compound  symmetry  system  functional  remark  result
orthorhombic ReMoW2S8  Imm2  -1.2% strain applied along the [100] axis  GFN1-xTB (tight binding)  doubtful: it relaxed to a cell whose proportions differ from the given one's by over 8%  near-Fermi-level density of states (DOS, window half-width ≈ 0.4 eV) 0.224 states/eV per atom; energy difference ΔE with respect to the unstrained lattice 1.140 meV/atom; σ_uniaxial (tensile > 0) -1.475 GPa
tetragonal ordered NaMnP0.5As0.5  P4mm  AFM, alternating (001) planes  r2SCAN  -  near-Fermi-level density of states (DOS, window half-width ≈ 0.4 eV) 0.539 states/eV per atom; highest spin magnetic moment among all atomic sites 2.284 μB
trigonal PbSi2CGe2  P3m1  -  PBEsol  -  near-Fermi-level density of states (DOS, window half-width ≈ 0.4 eV) 0.226 states/eV per atom
BaNi2PAs  P4mm  spins alternating (100) planes  rVV10  doubtful  near-Fermi-level density of states (DOS, window half-width ≈ 0.4 eV) 0.715 states/eV per atom
orthorhombic ordered CuMnP0.25As0.75  Amm2  under biaxial strain of +1% in the (001) plane  PBEsol  not the ground state  near-Fermi-level density of states (DOS, window half-width ≈ 0.4 eV) 0.654 states/eV per atom; spin polarization near EF -12.78 %; highest spin magnetic moment among all atomic sites 2.875 μB; energy difference ΔE with respect to the unstrained lattice 0.519 meV/atom
Ti2Pt3Se10  P-3m1  -2.4% biaxial strain in the (0001) plane  PBE+D3(BJ)  -  near-Fermi-level density of states (DOS, window half-width ≈ 0.4 eV) 0.298 states/eV per atom; energy difference ΔE with respect to the unstrained lattice 11.51 meV/atom; mean in-plane stress σ∥ (positive = tensile) -3.640 GPa
monoclinic MoSnTe4  P21/m  -  r2SCAN+rVV10  -  near-Fermi-level density of states (DOS, window half-width ≈ 0.4 eV) 0.556 states/eV per atom
trigonal W3Zr2NbN6  P3m1  -  PBE  -  near-Fermi-level density of states (DOS, window half-width ≈ 0.4 eV) 0.480 states/eV per atom
tetragonal Au2Ba3O6  I4/mmm  -  optB86b-vdW  -  near-Fermi-level density of states (DOS, window half-width ≈ 0.4 eV) 0.438 states/eV per atom
rhombohedral NbZr6N7  R-3m  under biaxial strain of -0.5% in the (0001) plane  BLYP  -  near-Fermi-level density of states (DOS, window half-width ≈ 0.4 eV) 0.340 states/eV per atom
Mg5HgO6  Cmmm  -  PBEsol  -  near-Fermi-level density of states (DOS, window half-width ≈ 0.4 eV) 0.024 states/eV per atom
orthorhombic SnWSe4  Pmn21  cell parameters taken from WSnS4  rev-vdW-DF2  -  near-Fermi-level density of states (DOS, window half-width ≈ 0.4 eV) 0.464 states/eV per atom